{"compound": "SF6 adsorbed on bare α-quartz SiO2(0001), closed by siloxane bridges", "system": "coverage 0.70 per nm², intact", "method": "RPBE-D3//r2SCAN+rVV10", "remark": "not checked against measurements", "adsorption energy (negative if bound) [eV]": -0.19}
{"compound": "SnF₄ adsorbate on a hydroxylated α-Al₂O₃(0001) surface with a bridging OH coverage of 15.3 per nm²", "system": "0.73 intact molecules per nm²", "method": "HSE06-D3//r2SCAN+rVV10", "remark": "not checked against measurements; at best metastable, as a reacted form is lower in r2SCAN+rVV10; a bond of the surface opens", "adsorption energy (negative if bound) [eV]": -2.21}
{"compound": "hexafluorobutadiene adsorbed on fluorinated monoclinic HfO2(-111), with 18.3 F per nm²", "system": "0.76 intact molecules per nm²", "method": "HSE06-D3//r2SCAN+rVV10", "remark": "not checked against measurements; the surface is metastable, as it has a lower form", "adsorption energy (negative if bound) [eV]": -0.51}
{"compound": "1,3-dimethylimidazol-2-ylidene adsorbed on TiN(111), with a full layer of NH in the places of the next N", "system": "1.08 intact molecules per nm²", "method": "r2SCAN+rVV10", "remark": "not checked against measurements; an idealized termination", "adsorption energy (negative if bound) [eV]": -0.64}
{"compound": "SiH3(NMe2) adsorbed on a free monolayer of MoS2", "system": "0.72 intact molecules per nm²", "method": "rev-vdW-DF2//r2SCAN+rVV10", "remark": "not checked against measurements", "adsorption energy (negative if bound) [eV]": -0.45}
{"compound": "single Cl atom on clean rutile-phase TiO₂(110)", "system": "θ = 0.87 nm⁻²", "method": "r2SCAN+rVV10", "remark": "not checked against measurements; a self-trapped state could be lower; the gap nearly closes, so it's sensitive to the cell and method; depends on the slab's thickness; a bond of the surface opens", "adsorption energy (negative if bound) [eV]": -0.88, "adsorption energy (against half a free Cl2 molecule) [eV]": 0.43}
{"compound": "HNMe2 adsorbed on bare θ-TaN(0001), ending in Ta", "system": "1.12 intact molecules per nm²", "method": "r2SCAN+rVV10", "remark": "this method missed its lab check; the surface is metastable, as it has a lower form", "adsorption energy (negative if bound) [eV]": -1.54}
{"compound": "AlCl₃ on Si₀.₅Ge₀.₅(100) whose Si–Ge dimers carry OH on Si and H on Ge, alternating sides along the row", "system": "0.82 intact molecules per nm²", "method": "r2SCAN+rVV10", "remark": "not checked against measurements; one random arrangement of the alloy; counts from the monomer, though the vapour can be largely dimers", "adsorption energy (negative if bound) [eV]": -1.89}
{"compound": "2,2,6,6-tetramethyl-3,5-heptanedione (enol) adsorbed on Si(100)-(2×1), with one OH and one H on each dimer, and every OH on the same side of the row", "system": "coverage 0.42 per nm², intact", "method": "rev-vdW-DF2//r2SCAN+rVV10", "remark": "not checked against measurements", "adsorption energy (negative if bound) [eV]": -0.79}
{"compound": "Ru(PF3)5 adsorbed on Ru(0001) precovered with 7.5 O per nm²", "system": "1.59 nm² cell", "method": "optB88-vdW//rev-vdW-DF2", "remark": "the same calculation in rev-vdW-DF2 missed its lab check on clean surfaces", "adsorption energy (negative if bound) [eV]": -1.00, "change in adsorption energy from the clean surface (positive if weaker) [eV]": -0.26}
{"compound": "RhF₆ adsorbed on the Rh(111) surface", "method": "rev-vdW-DF2", "remark": "this method missed its lab check", "adsorption energy (negative if bound) [eV]": -4.08, "formation energy (against Rh(s), HF(g) and H2(g)) [eV]": 3.21}
{"compound": "AlH(CH₃)₂ adsorbed on Al-terminated γ-TiAl(110)", "method": "rev-vdW-DF2", "remark": "this method missed its lab check", "adsorption energy (negative if bound) [eV]": -1.58, "formation energy (against Al(s), CH4(g) and H2(g)) [eV]": 0.20}